{"compound": "HfNbO4", "space_group": "Pmmn", "system": "+1% (001) biaxial strain", "method": "PBE", "remark": "doubtful: the average over energy may be far from the value at the Fermi level itself, and can even change the other way", "density of electronic states g(E) within roughly 0.4 eV on either side of the Fermi level [states/eV per atom]": 0.509}
{"compound": "stannite-type Cu2HgSe4Sn", "method": "r²SCAN", "ΔEf [eV atom⁻¹]": -0.33}